Simulation summary

GeSb2Te4, 2D slab | HSE06 (remark: doubtful) | ionization potential 4.7 eV
H2MnO2, sheet | r2SCAN | ionization potential 2.1 eV
WSeTe, 2D slab | HSE06@PBE (remark: doubtful) | ionization potential 5.4 eV
ordered MoSe1.75S0.25, 2D slab, -1% in-plane biaxial strain | MS2 (remark: doubtful) | ionization potential 5.4 eV
AlIn4GaTe6, sheet | r²SCAN+D4 (remark: doubtful) | ionization potential 5.6 eV
WS2, 2D slab, uniaxial ε = +1.5% along the shortest lattice translation | LDA | ionization potential 5.9 eV
GeI2, sheet, on the lattice of SnI2 | PBE | ionization potential 6.3 eV
ordered InSe0.5S0.5, 2D slab, -1% in-plane biaxial strain | HSE03 (remark: doubtful) | ionization potential 6.7 eV
ordered Sb2Se1.5Te1.25S0.25, 2D slab, +3% in-plane biaxial strain | LDA (remark: doubtful) | ionization potential 4.9 eV
BiSbSTe2, 2D slab, +0.5% in-plane biaxial strain | PBE+SOC | ionization potential 5.2 eV
SnS2, 2D slab, +1.5% in-plane biaxial strain | PBEsol+D3(BJ) | ionization potential 6.8 eV
CdMnCl4, 2D slab, uniaxially strained in-plane by -2%, normal to a shortest lattice vector | PBEsol | ionization potential 6.2 eV